First-principles data

* FeB-type hafnium monosilicide in Pnma, #62, (001) surface plane, 5.2 Å film: PET-OMat-S (machine-learned potential) surface formation energy 2.21 J m⁻²
* VTaC₂ in P4/mmm, #123, (110) surface plane, 4.4 Å film: GGA-PBE DOS within ~0.2 eV of E_F 0.496 states/eV per atom
* TlGa₃Al₄ in R3̄m, #166: GGA-PBE (remark: doubtful: it includes the strain energy of another functional's geometry) ΔH_f 0.15 eV/atom
* Ti₃Ag in Pm3̄m, #221, (111) surface plane, 11.7 Å film: GGA-PBEsol theoretical energy gap 0.00 eV
* Ni₃Al₄ in C2/m, #12, (001) surface plane, 9.1 Å film: AM05 (remark: doubtful) DOS within ~0.2 eV of E_F 0.559 states/eV per atom
* Sn2Si5Ge7 in Cm, Al substituting for Si (site 3 of 5), 1 in 15: r²SCAN+rVV10 (remark: doubtful) substitutional energy -0.25 eV
* aluminum antimonide in I4̄m2, #119, (100) surface plane, 5.4 Å film: GGA-PBEsol average nearest-neighbor distance 2.878 Å, film thickness (nucleus to nucleus) 3.421 Å, shortest interatomic contact 2.878 Å
* ilmenite magnesium metastannate, (0001) surface plane, 18.6 Å film: LDA surface formation energy 1.17 J m⁻²
* Hf₂TiSnS₈ in Pm, #6, atomically thin sheet, 2 layers: HSE03 theoretical energy gap 1.14 eV
* zinc-blende SiGe: HSEsol theoretical min. direct gap 2.119 eV
* Y2Sc3N5 in Immm, (010) surface, 9.3 Å film: GGA-PBEsol ionisation energy 3.34 eV
* HfZrW₄ in F4̄3m, #216: GGA-PBE DOS within ~0.4 eV of E_F 0.478 states/eV per atom